| formula | space group | method | result |
|---|---|---|---|
| tetragonal Al2 Co2 Mn2 Pt1 Rh1 | P-4m2, tetragonal | r²SCAN | interband contribution to ε<sub>2</sub> at 0.5 eV 40; interband contribution to ε<sub>2</sub> at 0.75 eV 20; interband contribution to ε<sub>2</sub> at 1 eV 16; interband contribution to ε<sub>2</sub> at 1.25 eV 14; interband contribution to ε<sub>2</sub> at 1.5 eV 12; interband contribution to ε<sub>2</sub> at 2 eV 16 |
| Ba2LaAg2TaO8 | P4/mmm | r²SCAN | absorption cross section per particle volume (C<sub>abs</sub>/V) for a small sphere immersed in water, 400 to 700 nm 7.1 μm²/μm³; absorption cross section per particle volume (C<sub>abs</sub>/V) for a small sphere immersed in water, 700 to 1350 nm 22 μm²/μm³ |
| monoclinic Ba<sub>2</sub>Ag<sub>2</sub>Ga intermetallic | C2/m, monoclinic | r²SCAN | elastic constant C<sub>44</sub> 10.1 GPa; elastic constant C<sub>55</sub> 11.4 GPa; elastic constant C<sub>66</sub> 9.0 GPa; elastic constant C<sub>15</sub> -1.1 GPa; elastic constant C<sub>25</sub> -3.3 GPa; elastic constant C<sub>35</sub> -5.3 GPa |
| HfCo2Ga3 | P6/mmm | r²SCAN | magnetic moment 0.00 Bohr magnetons per atom |